Within r²SCAN, tetragonal Al8 Au4 Ga1 Sr1 [P4mm] is found to have a width of the hyperbolic frequency range of 0.00 eV and a mean imaginary part of the interband dielectric function from 800 to 2500 nm of 36. monoclinic Ga1 La2 Mg3 Ni2 [Cm] was studied in r²SCAN, where its width of the hyperbolic frequency range equals 0.00 eV and its mean imaginary part of the interband dielectric function from 800 to 2500 nm equals 36. orthorhombic Co2 In1 La5 [Immm] was studied in r²SCAN, where its width of the hyperbolic frequency range equals 0.00 eV and its mean imaginary part of the interband dielectric function from 800 to 2500 nm equals 45. Within r²SCAN, orthorhombic In4 Ni1 Sr1 [Cmcm] is found to have a width of the hyperbolic frequency range of 0.00 eV and a mean imaginary part of the interband dielectric function from 800 to 2500 nm of 45. tetragonal Ga1 La1 Ni1 Rh1 Sb1 [P4/nmm] was studied in r²SCAN, where its width of the hyperbolic frequency range equals 0.00 eV and its mean imaginary part of the interband dielectric function from 800 to 2500 nm equals 31. Within r²SCAN, tetragonal Al2 Mn1 Rh3 [P4/mmm] is found to have a width of the hyperbolic frequency range of 0.00 eV and a mean imaginary part of the interband dielectric function from 800 to 2500 nm of 33. Sr2Rh3Si [R-3m] was studied in r²SCAN, where its width of the hyperbolic frequency range equals 0.00 eV and its mean imaginary part of the interband dielectric function from 800 to 2500 nm equals 29. Y4Ru2Cu [R-3m] was studied in r²SCAN, where its width of the hyperbolic frequency range equals 0.00 eV and its mean imaginary part of the interband dielectric function from 800 to 2500 nm equals 38. rhombohedral Ag2 Au3 F6 [R-3c] was studied in r²SCAN, where its width of the hyperbolic frequency range equals 0.12 eV and its mean imaginary part of the interband dielectric function from 800 to 2500 nm equals 1.8. Within r²SCAN, monoclinic Al2 Ga5 Zn4 [C2/m] is found to have a width of the hyperbolic frequency range of 0.00 eV and a mean imaginary part of the interband dielectric function from 800 to 2500 nm of 87. Within r²SCAN, orthorhombic Au3 Ir1 Nb12 [Pmmm] is found to have a width of the hyperbolic frequency range of 0.00 eV and a mean imaginary part of the interband dielectric function from 800 to 2500 nm of 70. Within r²SCAN, Ca2Mg3Au2In [Cm] is found to have a width of the hyperbolic frequency range of 0.00 eV and a mean imaginary part of the interband dielectric function from 800 to 2500 nm of 37. Mg6In5Sn [Cmmm] was studied in r²SCAN, where its width of the hyperbolic frequency range equals 0.08 eV and its mean imaginary part of the interband dielectric function from 800 to 2500 nm equals 24. Within r²SCAN, orthorhombic Au3 Mg3 Zn2 [Immm] is found to have a width of the hyperbolic frequency range of 0.00 eV and a mean imaginary part of the interband dielectric function from 800 to 2500 nm of 43. tetragonal Al1 Cu2 Ni1 [P4/mmm] was studied in r²SCAN, where its width of the hyperbolic frequency range equals 0.00 eV and its mean imaginary part of the interband dielectric function from 800 to 2500 nm equals 27. NdIr5 [P6/mmm] was studied in r²SCAN, where its width of the hyperbolic frequency range equals 0.00 eV and its mean imaginary part of the interband dielectric function from 800 to 2500 nm equals 68. Within r²SCAN, Ca2Ni3CuP4 [P-4m2] is found to have a width of the hyperbolic frequency range of 0.00 eV and a mean imaginary part of the interband dielectric function from 800 to 2500 nm of 32. orthorhombic Nb5 Pd1 [Cmmm] was studied in r²SCAN, where its width of the hyperbolic frequency range equals 0.00 eV and its mean imaginary part of the interband dielectric function from 800 to 2500 nm equals 72. monoclinic Ca2 Ga1 Rh2 Sn3 [Cm] was studied in r²SCAN, where its width of the hyperbolic frequency range equals 0.00 eV and its mean imaginary part of the interband dielectric function from 800 to 2500 nm equals 28. tetragonal Nb2 Pd1 Ru1 [P4/mmm] was studied in r²SCAN, where its width of the hyperbolic frequency range equals 0.00 eV and its mean imaginary part of the interband dielectric function from 800 to 2500 nm equals 52. tetragonal Mg1 Pt4 Zn2 Zr1 [P4/mmm] was studied in r²SCAN, where its width of the hyperbolic frequency range equals 0.00 eV and its mean imaginary part of the interband dielectric function from 800 to 2500 nm equals 29. orthorhombic Co1 Si2 Sr1 [Cmcm] was studied in r²SCAN, where its width of the hyperbolic frequency range equals 0.00 eV and its mean imaginary part of the interband dielectric function from 800 to 2500 nm equals 26. Within r²SCAN, Y2Rh4Ga5 [Fmmm] is found to have a width of the hyperbolic frequency range of 0.00 eV and a mean imaginary part of the interband dielectric function from 800 to 2500 nm of 33. Within r²SCAN, Mg2PdCu [P4/mmm] is found to have a width of the hyperbolic frequency range of 0.00 eV and a mean imaginary part of the interband dielectric function from 800 to 2500 nm of 20. Within r²SCAN, orthorhombic In1 Pd2 Sr2 [Fdd2] is found to have a width of the hyperbolic frequency range of 0.00 eV and a mean imaginary part of the interband dielectric function from 800 to 2500 nm of 41. Within r²SCAN, orthorhombic Hf4 N2 Rh1 [Cmcm] is found to have a width of the hyperbolic frequency range of 0.00 eV and a mean imaginary part of the interband dielectric function from 800 to 2500 nm of 32. Within r²SCAN, tetragonal Ba3 Mg1 [P4/mmm] is found to have a width of the hyperbolic frequency range of 0.00 eV and a mean imaginary part of the interband dielectric function from 800 to 2500 nm of 22. Within r²SCAN, tetragonal Ga4 Zn1 [P4/mmm] is found to have a width of the hyperbolic frequency range of 0.00 eV and a mean imaginary part of the interband dielectric function from 800 to 2500 nm of 65. monoclinic Cu2 La2 Mg3 [C2/m] was studied in r²SCAN, where its width of the hyperbolic frequency range equals 0.00 eV and its mean imaginary part of the interband dielectric function from 800 to 2500 nm equals 46. Within r²SCAN, tetragonal Ag3 Ca1 Sn4 Sr2 [P-4m2] is found to have a width of the hyperbolic frequency range of 0.35 eV and a mean imaginary part of the interband dielectric function from 800 to 2500 nm of 21. tetragonal Pd1 Rh3 [P4/mmm] was studied in r²SCAN, where its width of the hyperbolic frequency range equals 0.00 eV and its mean imaginary part of the interband dielectric function from 800 to 2500 nm equals 91. Within r²SCAN, hexagonal La1 Mg15 [P-6m2] is found to have a width of the hyperbolic frequency range of 0.00 eV and a mean imaginary part of the interband dielectric function from 800 to 2500 nm of 82.